ZnBi2O6(11-20) surface in P-31m, film 10.9 angstroms in thickness by DFT-r2SCAN -> CBM depth below vacuum 7.12 eV